Simulation summary

crystal & space group & case & theory & work function [eV] \\
\hline
rhombohedral TiNiSi4 & R-3m & (11-20) slab, 7.3 Å thin film & LDA & 4.76 \\
ThBi2 & P4/nmm & (100) surface, 11.3 Å film & r2SCAN & 4.07 \\